| formula | symmetry | system | method | remark | result |
|---|---|---|---|---|---|
| S2 Se4 Sn2 Zr1 | P3m1 | +2.4% uniaxial strain along [0001] | HSE06+D3(BJ) | - | calculated band gap 1.07 eV |
| B6 Ti2 V1 | P6/mmm | - | MACE-MPA-0 (machine-learned potential) | - | shear modulus (Hill average) 264.3 GPa; Young's modulus (Hill average) 614.0 GPa; elastic constant C11 707.2 GPa; elastic constant C12 119.6 GPa; elastic constant C13 158.0 GPa; elastic constant C33 469.4 GPa |
| MnSnS4 | P2/m | +1.5% shear strain between [010] and [001] | rVV10 | - | density of states within about 0.2 eV of the Fermi level 0.174 states/eV per atom; spin polarisation near the Fermi level -17.13 %; largest spin moment on one atom 2.836 μB; energy relative to the unstrained cell 0.661 meV/atom; shear stress 0.684 GPa |
| Se1 Ti2 | P63/mmc | - | r2SCAN | without LO-TO splitting | top optical phonon 334 cm⁻¹ |
| F6 K2 Mg1 Zn1 | Fm-3m | - | LDA | - | calculated smallest direct gap 5.674 eV |
| Cl2 Cs2 F4 Pt1 | I4/mmm | -1% uniaxial strain along [001] | HSE06 | - | calculated band gap 3.56 eV |
| Ba1 O8 Ti1 V2 | P-3m1 | - | PET-OMat-S (machine-learned potential) | - | shear modulus (Hill average) 30.19 GPa; Young's modulus (Hill average) 78.61 GPa; elastic constant C11 136.0 GPa; elastic constant C12 69.48 GPa; elastic constant C13 34.10 GPa; elastic constant C33 82.51 GPa |
| RbClF2 | R-3m | - | PBEsol | - | mean electronic relative permittivity 2.054; long-wavelength refractive index (mean over directions) 1.433; birefringence (extraordinary less ordinary index) 0.233 |
| Ir2 Ta1 V5 | P-4m2 | - | LAK | - | density of states within about 0.2 eV of the Fermi level 0.462 states/eV per atom |
| O2 Sc1 Y1 | R-3m | at 12 GPa | r2SCAN | without LO-TO splitting | top optical phonon 698 cm⁻¹ |
| Ge1 Na2 Se1 Te1 | P21/m | - | r2SCAN | without LO-TO splitting | top optical phonon 264 cm⁻¹ |
| N1 Y3 Zn1 | Pm-3m | - | HSEsol | without LO-TO splitting | top optical phonon 385 cm⁻¹ |
| Li1 Mg1 Na1 S2 | P3m1 | - | PBEsol | - | volume 19.3 Å³ per atom |
| Ba2Cd3Ge | R-3m | - | PET-MAD-S 1.6 (machine-learned potential) | - | elastic constant C44 20.64 GPa; Poisson's ratio (Hill average) 0.276; longitudinal speed of sound in a polycrystal 3.048 km/s; transverse speed of sound in a polycrystal 1.695 km/s; elastic Debye temperature 184.2 K |
| Co2 Pt1 | P-3m1 | - | r2SCAN+rVV10 | - | volume 12.4 Å³ per atom |
| Sb1 Sc2 Te1 | P4/mmm | - | HSE06 | doubtful: it includes the strain energy of another functional's geometry | energy of formation -1.22 eV per atom |